DFT results

Compound	Space group	Case	Functional	Remark	Result
CaCuO2	P4/mmm	+0.75% uniaxial strain along [110]	PBEsol+DMFT	-	long-time d-shell moment in the paramagnet (maximum over sites) 0.239 μ_B; max. instantaneous d moment 0.793 μ_B; mass enhancement m*/m 2.098
WMoCuAl9	P312	-	PBEsol+DMFT	-	long-time d-shell moment in the paramagnet (maximum over sites) 0.379 μ_B; max. instantaneous d moment 1.782 μ_B; mass enhancement m*/m 1.129
CrCuSi2Te6	R3	-	PBEsol+DMFT	-	long-time d-shell moment in the paramagnet (maximum over sites) 3.400 μ_B; max. instantaneous d moment 3.610 μ_B
S1 Ti2	P63/mmc	-	PBEsol+DMFT	-	long-time d-shell moment in the paramagnet (maximum over sites) 0.111 μ_B; max. instantaneous d moment 1.616 μ_B; mass enhancement m*/m 1.198
As2 Ca1 Mn1 Rh1	F222	-	PBEsol+DMFT	-	long-time d-shell moment in the paramagnet (maximum over sites) 1.348 μ_B; max. instantaneous d moment 2.374 μ_B; mass enhancement m*/m 2.124
Mn4 Pd3 Pt1	P4/mmm	-	PBEsol+DMFT	not the ground state	long-time d-shell moment in the paramagnet (maximum over sites) 3.998 μ_B; max. instantaneous d moment 4.084 μ_B
Fe2 Ni1 Pd3	C2/m	-	PBEsol+DMFT	-	long-time d-shell moment in the paramagnet (maximum over sites) 2.819 μ_B; max. instantaneous d moment 2.956 μ_B
Au2 Mn1	I4/mmm	-	PBEsol+DMFT	-	long-time d-shell moment in the paramagnet (maximum over sites) 3.901 μ_B; max. instantaneous d moment 3.987 μ_B